{"compound": "trigonal Mo₅NbTaP₇", "space_group": "No. 156", "system": "neutral H interstitial (Hᵢ), periodic cell with 42 atoms", "method": "r2SCAN+SOC", "DOS near EF (about ±0.4 eV) [states/eV per atom]": 0.406}
{"compound": "monoclinic TiCoScSi₂", "space_group": "No. 12", "system": "neutral Sc-on-Ti antisite defect (Sc(Ti)), periodic cell with 30 atoms", "method": "DFT-PBEsol", "DOS near EF (about ±0.4 eV) [states/eV per atom]": 0.650}
{"compound": "orthorhombic AlIrRuMo₅", "space_group": "No. 25", "method": "DFT-HSE06", "DOS near EF (about ±0.4 eV) [states/eV per atom]": 0.424}
{"compound": "tetragonal InCuAu", "space_group": "No. 107", "system": "Ni substituting for Cu (Ni(Cu)), site fraction 1/9", "method": "rMS-RPBEl", "DOS near EF (about ±0.4 eV) [states/eV per atom]": 0.327}
{"compound": "rhombohedral Ge₂BiGaTe₅", "space_group": "No. 160", "system": "neutral Bi vacancy defect (Vac(Bi)), periodic cell with 36 atoms", "method": "r2SCAN+rVV10", "remark": "doubtful", "DOS near EF (about ±0.4 eV) [states/eV per atom]": 0.415}
{"compound": "cubic Co₅Hf", "space_group": "No. 216", "system": "Cu substituting for Co (Cu(Co)) (16-fold site), site fraction 1/20", "method": "DFT-HSE06", "remark": "doubtful: the cells may be in different spin or electronic states, so their differences needn't come from the stated change", "DOS near EF (about ±0.4 eV) [states/eV per atom]": 0.331, "near-EF spin polarization [%]": 1.40, "cell spin magnetic moment [μB]": 29.8, "largest atomic spin magnetic moment [μB]": 1.913}
{"compound": "hexagonal Ti", "space_group": "No. 191", "method": "mBEEF", "DOS near EF (about ±0.4 eV) [states/eV per atom]": 1.044}
{"compound": "La2AuZn4Al3", "space_group": "P-4m2", "system": "neutral Au-on-Zn antisite (site 1 of 3), 30-atom cell", "method": "DFT-HSE06", "DOS near EF (about ±0.4 eV) [states/eV per atom]": 0.420}
{"compound": "tetragonal PdPt₂Ti₂", "space_group": "No. 127", "method": "DFT-r2SCAN", "DOS near EF (about ±0.4 eV) [states/eV per atom]": 0.632}
{"compound": "cubic NbSeI", "space_group": "No. 216", "method": "DFT-HSE06", "remark": "doubtful: the run may have ended in a false, metastable or unconverged electronic or spin state", "DOS near EF (about ±0.4 eV) [states/eV per atom]": 0.661}
{"compound": "tetragonal Al₇AgLa₂", "space_group": "No. 115", "system": "neutral La self-interstitial (Laᵢ), periodic cell with 30 atoms", "method": "DFT-r2SCAN", "DOS near EF (about ±0.4 eV) [states/eV per atom]": 0.407}
{"compound": "hexagonal NiPdCo₂", "space_group": "No. 187", "method": "SCAN+rVV10", "DOS near EF (about ±0.4 eV) [states/eV per atom]": 1.002, "near-EF spin polarization [%]": -69.12, "largest atomic spin magnetic moment [μB]": 2.023}
{"compound": "hexagonal Mo₄NbTaP₆", "space_group": "No. 187", "system": "As substituting for P (As(P)) (next to 3 Mo and 3 Ta), site fraction 1/18", "method": "DFT-r2SCAN", "DOS near EF (about ±0.4 eV) [states/eV per atom]": 0.432}
{"compound": "orthorhombic RuTaP", "space_group": "No. 62", "system": "neutral Ru-on-Ta antisite defect (Ru(Ta)), periodic cell with 24 atoms", "method": "DFT-r2SCAN", "DOS near EF (about ±0.4 eV) [states/eV per atom]": 0.356}
{"compound": "cubic Al₄SrBa", "space_group": "No. 216", "system": "neutral Al vacancy defect (Vac(Al)), periodic cell with 24 atoms", "method": "DFT (LDA)", "DOS near EF (about ±0.4 eV) [states/eV per atom]": 0.536}
{"compound": "hexagonal Cu₃Pd₂Ba", "space_group": "No. 191", "system": "Ag substituting for Pd (Ag(Pd)), site fraction 1/12", "method": "DFT-r2SCAN", "DOS near EF (about ±0.4 eV) [states/eV per atom]": 0.280}